Computed values

Within PBEsol, a (0001) film of LaAu3 (about 7 Å thick) is found to have an a of 6.504 angstrom, a nearest-neighbor distance averaged over all atoms of 2.947 angstrom and a thickness d from the bottommost to the topmost atom of 4.649 angstrom.

A neutral Ge vacancy (site 1 of 2) in GeSiO4 (space group Cc) (24-atom cell, from the pure elements) was studied in optB86b-vdW (remark: doubtful: it includes the strain energy of another functional's geometry), where its defect formation energy equals 11.85 eV.

Within PBEsol, a (100)-oriented surface of tetragonal AlGa$_{4}$N$_{5}$ (space group I$\bar{4}$) (film thickness 7.1 Å) is found to have a nearest-neighbor distance averaged over all atoms of 1.867 angstrom, a film thickness measured between the outermost atomic centers of 6.547 angstrom and a minimum nearest-neighbour distance of 1.801 angstrom.

Within PBEsol, a (10$\bar{1}$0)-oriented surface of hexagonal BiBaLi (space group P$\bar{6}$2m) (film thickness 7.3 Å) is found to have an IP of 2.82 eV.

Within LDA, a two-dimensional (2D) nanosheet of rhombohedral CdCl$_{2}$ (space group R$\bar{3}$m) (3 ML) is found to have a cleaving energy of 0.17 J m⁻².

Within PBEsol, a Nb$_{i}^{0}$ center in tetragonal NbP (space group I4$_{1}$md) (supercell of 36 atoms, under phosphorus-rich conditions) (remark: doubtful) is found to have a defect formation energy of 7.19 eV.

A (010)-oriented surface of orthorhombic AlGaN$_{2}$ (space group Pmc2$_{1}$) (film thickness 5.4 Å) was studied in PBEsol, where its IP equals 5.87 eV.

Within PBE, a (110) thin film of InN (t ≈ 8 Å, outermost In atoms replaced with Ga) is found to have a mean density of states in a window of roughly ±0.2 eV centred on E$_{F}$ of 0.275 states/eV per atom.